Computed values

Cd3Cu (Pmm2), on the lattice of Ag3Cu | PBEsol | electron-phonon coupling constant λ: 0.197 | electrons' mean free path at 300 K: 30.50 nm
Y-Ir-Cu compound Y₂Ir₂Cu (Immm), with the lattice vectors of Y₂Ir₂Ag | r2SCAN | electron-phonon coupling constant λ: 0.499 | electrons' mean free path at 300 K: 5.855 nm
tantalum titanium silicide (TaTi₃Si₄) (Pm) | r2SCAN | electron-phonon coupling constant λ: 0.379 | electrons' mean free path at 300 K: 5.892 nm
Rh-Zn-Cu compound RhZnCu₄ (F-43m), with the lattice vectors of RhAuCu₄ | PBEsol | electron-phonon coupling constant λ: 0.353 | electrons' mean free path at 300 K: 6.822 nm
Mo3Nb (Cmcm), on the lattice of Ta3Nb | r2SCAN | electron-phonon coupling constant λ: 0.294 | electrons' mean free path at 300 K: 14.29 nm
V6CuNi (Pm-3) | r2SCAN (remark: doubtful) | electron-phonon coupling constant λ: 1.810 | electrons' mean free path at 300 K: 0.786 nm
C49 ZrSi₂ | r2SCAN | electron-phonon coupling constant λ: 0.225 | electrons' mean free path at 300 K: 15.13 nm
Pt-Pd compound Pt₃Pd (Cmmm) | r2SCAN | electron-phonon coupling constant λ: 0.539 | electrons' mean free path at 300 K: 5.334 nm